Computed values

## monoclinic Rb2CoBr2F2 (#12)
r2SCAN+U+rVV10 results
hole mass (at 2° from c): 4.0 m_e
hole mass (along b): 7.3 m_e

## monoclinic C5H12ClN (#14)
r2SCAN+rVV10 results
electrons per atom (filled shells, Cl 3p): 5.7
band centre from the valence band top (filled shells, Cl 3p): -0.78 eV

## tetragonal Sc5PdAu4 (#123)
r²SCAN results
colour CIELAB (L*): 64
colour CIELAB (a*): 18
colour CIELAB (b*): 12
colour CIELAB (C*): 22

## Bi3Sb (R3m)
r2SCAN+rVV10 results
states at the Fermi level per eV per atom of its element (Bi 6s): 0.008
states at the Fermi level per eV per atom of its element (Bi 6p): 0.048
states at the Fermi level per eV per atom of its element (Sb 5s): 0.009
states at the Fermi level per eV per atom of its element (Sb 5p): 0.060

## Ba2Ca2Sb2S (I4/mmm)
r2SCAN+rVV10 results
nearest neighbours (Ca–S): 2.61 Å
nearest neighbours (Ba–S): 3.13 Å
nearest neighbours (Ca–Sb): 3.46 Å

## TcSbO2F8 (P21/c)
r2SCAN+rVV10 results
nearest neighbours (Tc–O): 1.64 Å
nearest neighbours (Tc–F): 1.81 Å
nearest neighbours (Sb–F): 1.87 Å

## trigonal KPbBiBr6 (#163)
r2SCAN shifted to the HSE06 gap + SOC results
onset of direct absorption at 1 per μm: 3.00 eV
calculated onset above band gap: 0.11 eV
onset of direct absorption at 10 per μm: 3.23 eV
direct absorption at 589 nm: 0.00 per μm
efficiency of an ideal solar cell 0.5 μm thick by direct absorption: 4.7 %

## Rh2Ga13 (P-1)
r²SCAN results
mean Bader basin volume (Rh): 19.1 Å³
mean Bader basin volume (Ga): 17.1 Å³